Ru₄GeSi₃ (R3, #146) (biaxially strained by +0.5% in the (0001) plane) was studied in GGA-PBEsol, where its cell volume per atom equals 13.3 Å3/atom. Ta₂VMoC₂ (P3m1, #156) was studied in GGA-PBEsol, where its ΔEf equals -0.49 eV/atom. Within GGA-PBE, BiFe₂AlO₆ (R3, #146) ([11̄00]–[0001] shear strain: +3.6%) is found to have a largest local magnetic moment (spin contribution) of 3.707 μB, a strain energy of 2.378 meV per atom and a shear stress τ of 1.861 GPa. Within GGA-PBEsol, TaTi₂VO₈ (Cm, #8) is found to have a cell volume per atom of 12.2 Å3/atom.